Simulation summary

## Mg3Cd4Se7 (R3m), on the lattice of Mg3Zn4Se7
HSE12 results
theoretical band gap: 2.5 eV

## tetragonal NbF4 (niobium tetrafluoride) (I4/mmm, no. 139), biaxially strained by +3% in the (001) plane, cell otherwise fixed
PBEsol+DMFT results
theoretical band gap: 1.3 eV